Computed values

compound; space group; system; method; remark; result
titanium(IV) sulfide; P-3m1, #164; (0001)-plane biaxial strain: +1%; GGA-PBEsol; doubtful; electronic density of states near the Fermi level (within about 0.2 eV) 0.180 states/eV per atom
Hf3 Mo1 N2; Amm2, #38; +3.6% uniaxial deformation along [001]; GGA-PBEsol; -; "electronic density of states near the Fermi level (within about 0.2 eV) 0.555 states/eV per atom; energy difference ΔE with respect to the unstrained lattice 19.64 meV per atom; stress along the uniaxial loading direction (positive for tension) 11.60 GPa"